| formula | symmetry | functional | remark | C44 [GPa] | Poisson's ratio from the Hill-averaged bulk and shear moduli | polycrystalline longitudinal elastic wave velocity v_l [km s⁻¹] | v_t (polycrystal) [km s⁻¹] | θ_D from elastic constants [K] |
|---|---|---|---|---|---|---|---|---|
| YSc2N3 | #164 | DFT (LDA) | doubtful | 153.1 | 0.207 | 8.910 | 5.415 | 780.7 |